Computed values

HfPtTe₆Zr (#156)
functional: r2SCAN+D3(BJ)
ΔHf: -0.82 eV per atom

CaPb₂S₅Sn₂ (#44)
functional: DFT-LDA
remark: doubtful: it includes the strain energy of another functional's geometry
ΔHf: -0.89 eV per atom

AlCuPdZr (#216)
functional: r²SCAN
ΔHf: -0.63 eV per atom

Ni4Mg3In5 (P-43m)
functional: PET-OMat-S (machine-learned potential)
ΔHf: -0.12 eV per atom

CrMgO₆Pb₂ (#87)
functional: GGA-PBEsol
ΔHf: -1.66 eV per atom

Rb2SnTeO6 (R3)
functional: r²SCAN
ΔHf: -1.64 eV per atom

LuPd₂Si₂ (#139)
functional: PBEsol+SOC
remark: doubtful: it includes the strain energy of another functional's geometry
ΔHf: -0.93 eV per atom

LiPtSnY (#216)
functional: PET-OMAD-S (machine-learned potential)
ΔHf: -0.94 eV per atom

MgO₂Zn (#59)
functional: GGA-PBEsol
ΔHf: -2.11 eV per atom

LiNb3O8 (Cm)
functional: r²SCAN
ΔHf: -2.80 eV per atom

AuMoTa (#65)
functional: HSE
ΔHf: -0.04 eV per atom

Cd₆S₅Se (#156)
functional: PBEsol+D3(BJ)
remark: doubtful: it includes the strain energy of another functional's geometry
ΔHf: -0.62 eV per atom